Calculated properties

Within DD-r2SCANH with spin-orbit coupling, tetragonal ReAlSi in I4mm is found to have a DD-r2SCANH minimum direct gap minus fundamental gap of 0.48 eV.
Within r2SCAN, orthorhombic LiAg₂O₃ in Pmmn is found to have an atomic volume of 11.8 Å³/atom.
rhombohedral ordered Sn₀.₅Ge₀.₅Se in R3m was studied in HSE06, where its computed direct gap Eg^dir equals 0.52 eV, its mass per unit volume equals 5.66 g/cm^3 and its energy relative to competing phases equals 73 meV/atom.
Ta2MoTc2 in Cmmm was studied in phonons alone in r2SCAN, at 300 K, where its electron mean free path λ at 300 K (r2SCAN) equals 33.9 nm.
Within r2SCAN+rVV10, trigonal Bi₄SiTe₇ in P3̄m1 is found to have an atomic volume of 33.1 Å³/atom.
Within r2SCAN+U, rhombohedral BaCa₂WO₆(101̄1) surface in R3 (remark: may be polar) is found to have a surface energy per unit area of 1.13 J/m².
cubic ScGa in Pm3̄m was studied in r2SCAN+rVV10, where its bulk modulus B equals 86 GPa.
Within r2SCAN, tetragonal Mg₂InSbN₄(114) surface in I4̄2m (remark: may be polar) is found to have a surface energy per unit area of 1.88 J/m².
Within r2SCAN, rhombohedral Ta₂In₂CS₂ in R3̄m is found to have a degree of current spin polarization (negative when minority-spin dominated) of 0.00 %, a ħω_p (minimum over directions) of 2.89 eV, an ωp (maximum over directions) of 6.74 eV, a ρ0λ of 14.0 10⁻¹⁶ Ω m², a ρλ along the best axis of 10.7 10⁻¹⁶ Ω m² and a resistivity scaling figure of merit ρ0 × λ (worst axis) of 38.5 10⁻¹⁶ Ω m².
Within DD-RSH-CAM with spin-orbit coupling, tetragonal ZnBeS₂ in I4̄2d is found to have a computed band gap Eg of 4.69 eV.
monoclinic Sc₄Ga₄Ti₇GeNb₄Sb₄O₄₈ in Cm was studied in r2SCAN, where its elastic shear modulus equals 101 GPa and its Young's modulus of elasticity equals 260 GPa.
Within PBEsol, monoclinic ScHfAu₄(112̄) surface in C2/m is found to have a surface energy per unit area of 1.38 J/m².